Simulation summary

Calculations on the band of the bend of OH bonded to Si (the 3rd highest in wavenumber of 3 such; 3 modes per cell) at the reacting site after the step O-H* + Hf(OMe)4 → O-Hf(OMe)3* + MeOH on low-cristobalite SiO2(101) (single-silanol coverage: 4.9 nm⁻²) (simulation cell of 1.6 nm²) with r2SCAN+rVV10 (remark: such values missed their lab check in r2SCAN+rVV10; the product may have lower forms) yield a harmonic vibrational frequency of the band's lowest mode of 874 1/cm and a maximum harmonic wavenumber among the band's modes of 911 1/cm.